With DFT-r2SCAN, we obtain for SrLaPt2P2 (P-3m1) (-2% biaxial strain in the (0001) plane) (remark: doubtful) an energy relative to the unstrained cell of 15.60 meV/atom.
With PET-OMat-S (machine-learned potential), we obtain for CuZnO2 (P3m1) (-1% uniaxial strain along [1-100]) an energy relative to the unstrained cell of 0.341 meV/atom and a uniaxial stress, positive in tension of -0.939 GPa.
Calculations on cubic BiTiBaNaO₆ (F4̄3m) (+1% (001) biaxial strain) with DFT (LDA) yield an energy relative to the unstrained cell of 2.585 meV/atom and a mean in-plane stress, positive in tension of 3.412 GPa.
Calculations on trigonal AlGa₃N₄ (P3m1) ([0001] axis strained by +1.6%, remaining dimensions unchanged) with GFN1-xTB (tight binding) yield an energy relative to the unstrained cell of 1.984 meV/atom and a uniaxial stress, positive in tension of 2.998 GPa.
Calculations on monoclinic Al₂In₃As₂Sb₃ (Cm) (+2% equibiaxial strain in (001), other strain components zero) with DFT-r2SCAN yield an energy relative to the unstrained cell of 8.945 meV/atom and a mean in-plane stress, positive in tension of 2.298 GPa.
With PET-OMat-S (machine-learned potential), we obtain for monoclinic NbAs₂ (niobium diarsenide) (C2/m) (+1.2% (001) biaxial strain) an energy relative to the unstrained cell of 3.959 meV/atom and a mean in-plane stress, positive in tension of 2.712 GPa.
With DFT-r2SCAN, we obtain for orthorhombic GaY₃O₆ (Cmc2₁) (+2% equibiaxial strain in (001), other strain components zero) an energy relative to the unstrained cell of 9.873 meV/atom and a mean in-plane stress, positive in tension of 6.005 GPa.
Calculations on tetragonal MnCu₂GeS₄ (I4̄2m) (-1% (001) biaxial strain) with SevenNet-0 (machine-learned potential) yield an energy relative to the unstrained cell of 0.724 meV/atom and a mean in-plane stress, positive in tension of -0.597 GPa.